Simulation summary

Calculations on Zn substituting for Co in TaNbCo4 in F-43m (1 in 16) with PBE yield a density of states within about 0.4 eV of the Fermi level of 1.466 states/eV per atom, a net spin moment of the cell of 0.010 μB, a largest spin moment on one atom of 0.003 μB and a spin polarisation near the Fermi level of -0.75 %. Calculations on BaCaTiRuO6 in Pmmm with LDA yield a density of states within about 0.4 eV of the Fermi level of 0.337 states/eV per atom, a shear modulus (Hill average) of 92.66 GPa and a Young's modulus (Hill average) of 242.1 GPa. With LDA, we obtain for Cu₂In₂HfSnO₈ in Imm2 a density of states within about 0.4 eV of the Fermi level of 0.404 states/eV per atom, a spin polarisation near the Fermi level of -10.58 % and a largest spin moment on one atom of 0.078 μB. With r2SCAN+rVV10, we obtain for a neutral Ba vacancy in Ba2FeNbO6 in Amm2 (30-atom cell) (remark: not the ground state) a density of states within about 0.4 eV of the Fermi level of 0.030 states/eV per atom, a spin polarisation near the Fermi level of 91.20 %, a net spin moment of the cell of 13 μB and a largest spin moment on one atom of 3.711 μB. Calculations on HfZrMo₄ in F4̄3m with PBE yield a density of states within about 0.4 eV of the Fermi level of 0.613 states/eV per atom. With RPBE, we obtain for In_Sn (3-fold site) in Sn₂Si₃C₂Ge₃ in Cm (1 of 6 replaced) a density of states within about 0.4 eV of the Fermi level of 0.130 states/eV per atom. Calculations on fcc Au with PBEsol yield a density of states within about 0.4 eV of the Fermi level of 0.321 states/eV per atom, a shear modulus (Hill average) of 23.64 GPa, a Young's modulus (Hill average) of 67.86 GPa, an elastic constant C11 of 191.8 GPa, an elastic constant C12 of 165.4 GPa and an elastic constant C44 of 34.90 GPa. Experiment gives Au (Fm-3m) a shear modulus of 28 GPa (fcc, 293 K), a Young's modulus of 80 GPa, a C11 of 186 GPa (fcc), a C12 of 157 GPa (single crystal, 298 K, adiabatic) and a C44 of 42 GPa (cubic, single crystal, 296.5 K). Calculations on Si substituting for Sb in rhombohedral Sb in R-3m (1 in 32) with PBE (remark: doubtful) yield a density of states within about 0.4 eV of the Fermi level of 0.198 states/eV per atom.